CoCuTe$_4$ in P2$_1$/c, no. 14; PET-OMat-S (machine-learned potential); heat of formation -0.11 eV per atom
CoCu in Imma, no. 74; DFT (PBEsol); heat of formation 0.16 eV per atom
CoAgSn$_2$ in Pmn2$_1$, no. 31; DFT (PBEsol) (remark: doubtful: it includes the strain energy of another functional's geometry); heat of formation 0.06 eV per atom
Sr2ZrHfO6 in P4mm; SevenNet-l3i5 (machine-learned potential); heat of formation -3.28 eV per atom
Ca$_4$BiNbS$_8$ in C2/m, no. 12; revPBE (remark: doubtful: it includes the strain energy of another functional's geometry); heat of formation -1.28 eV per atom
corundum-type In$_2$O$_3$ in R-3c, no. 167; DFT (r2SCAN) (remark: doubtful: it includes the strain energy of another functional's geometry); heat of formation -1.85 eV per atom [experiment: formation enthalpy = -925.92 kJ/mol (α, 298 K)]
Hf$_5$N$_5$O$_2$ in C2/m, no. 12; DFT (PBEsol); heat of formation -2.30 eV per atom
GeAs$_2$S$_2$Te$_2$ in I-4m2, no. 119; PET-MAD-S 1.6 (machine-learned potential); heat of formation 0.13 eV per atom
PdSi in Pmmn, no. 59; PET-OMat-S (machine-learned potential); heat of formation -0.49 eV per atom [experiment: PdSi (Pnma): formation enthalpy = -57.8 kJ/mol]
Hf$_6$GaSn in P-6m2, no. 187; PET-OMat-S (machine-learned potential); heat of formation -0.21 eV per atom
ScLuO$_3$ in C2/m, no. 12; MACE-MPA-0+D3(BJ) (machine-learned potential); heat of formation -3.78 eV per atom
LaZn$_2$Si$_2$ in Imm2, no. 44; PET-MAD-S 1.6 (machine-learned potential); heat of formation -0.44 eV per atom
Li5TaO5 in C2/m; DFT (PBEsol); heat of formation -2.40 eV per atom
ordered In$_{0.5}$Ga$_{0.5}$Te in P6$_3$mc, no. 186; PET-OMat-S+D3(BJ) (machine-learned potential); heat of formation -0.28 eV per atom
ZrGeSi in F222; r²SCAN+rVV10; heat of formation -0.56 eV per atom
CsAgPb$_2$Br$_6$ in P4/mmm, no. 123; PET-OMAD-S (machine-learned potential); heat of formation -0.84 eV per atom